DFT results

| formula | space group | case | theory | ionization potential [eV] |
|---|---|---|---|---|
| tetragonal Ba8Sb4H2O | I4/mmm, No. 139 | (001)-oriented surface, terminated by Ba over Sb, from the bulk band edges | r2SCAN+rVV10 | 3.52 |